GGA-PBEsol predicts that Mg3ZnGe8O20 [Pm] has a hole conductivity effective mass (directional harmonic mean) of 2.094 m_0 and a median optical excitation energy of 9.782 eV.
r²SCAN+D3(BJ) gives thiourea (thiocarbamide) phase VI (under 6 GPa) a hole conductivity effective mass (directional harmonic mean) of 1.440 m_0.
LDA gives elemental bromine [Cmce, no. 64] (under 2 GPa) (remark: doubtful) a hole conductivity effective mass (directional harmonic mean) of 1.397 m_0.
GGA-PBEsol predicts that Ca2MnO3 [Immm, no. 71] (under uniaxial strain of +2.4% in the [010] direction) (remark: doubtful) has a hole conductivity effective mass (directional harmonic mean) of 5.529 m_0.
r²SCAN predicts that Mg3Zn2S2Te3 [Imm2, no. 44] (remark: doubtful) has a hole conductivity effective mass (directional harmonic mean) of 0.489 m_0.
MS0 gives Li6PO5I [F-43m] (+2% biaxial strain in the (001) plane) (remark: doubtful) a hole conductivity effective mass (directional harmonic mean) of 3.160 m_0.
SCAN+rVV10 gives C10H10Cl2HgN6O2 [P-1] (at 6 GPa) a hole conductivity effective mass (directional harmonic mean) of 1.360 m_0.
mTASK predicts that lead orthogermanate [I4/mmm, no. 139] (under 16 GPa) has a hole conductivity effective mass (directional harmonic mean) of 0.599 m_0.